Q: What does r2SCAN+U give for LuBi2InO6 [R3]?
A: The total magnetic moment per atom is 0.00 μ_B/atom.

Task: estimate the HSE result for SiAsTe3 [P2/m].
Answer: calculated direct band gap 1.63 eV

Task: estimate the r2SCAN+rVV10 result for Cu2S (dicopper sulfide) [P4212].
Answer: ΔHf -0.17 eV atom⁻¹
Experimentally, Cu2S (chalcocite, P21/c) has a formation enthalpy of -79.5 kJ/mol (298.15 K).

Task: estimate the r2SCAN+rVV10 result for Eu(OH)3 (europium trihydroxide) [P21/m].
Answer: ΔHf -1.86 eV atom⁻¹
In the lab, Eu(OH)3 (P63/m) shows a formation enthalpy of -1332 kJ/mol (298 K).

Task: estimate the r²SCAN result for ThMnP [Pnma].
Answer: calculated density 8.86 g/cm3, signed distance to the hull of all other phases (positive above) 304 meV per atom, crystal binding energy relative to isolated atoms 5.04 eV atom⁻¹ and DOS at the Fermi level 0.48 per eV per atom

Task: estimate the r²SCAN result for TiMo3BeB [Aem2].
Answer: total magnetic moment per atom 0.00 μ_B/atom

Task: estimate the rev-vdW-DF2 result for RbIO4 [I41/a].
Answer: ΔHf -0.77 eV atom⁻¹

Task: estimate the r²SCAN result for Sr4CaCu2Hg [I4/mcm].
Answer: calculated energy band gap 0.00 eV

Task: estimate the GGA-PBE result for NaCl-type caesium chloride.
Answer: calculated density 3.16 g/cm3, signed distance to the hull of all other phases (positive above) -1269 meV per atom and crystal binding energy relative to isolated atoms 3.08 eV atom⁻¹
In the lab, it shows a density of 3.23 g/cm³ (halite type, high-temperature phase). In the lab, CsCl (Pm-3m) shows a cohesive energy of 3.23 eV per atom.

Q: What does r2SCANh give for NaAlSi [P4/nmm]?
A: The calculated density is 2.10 g/cm3 and the signed distance to the hull of all other phases (positive above) is -106 meV per atom.

Q: What does r2SCAN+rVV10 give for K2MnBr6 [Fm-3m]?
A: The maximum local magnetic moment is 3.15 μ_B, the magnetization is 0.00 T and the energy of the lowest non-ferromagnetic order relative to the ferromagnetic state is -6.8 meV per magnetic atom.

Task: estimate the r²SCAN result for Ir2ReO6 [P42/mnm].
Answer: calculated energy band gap 0.00 eV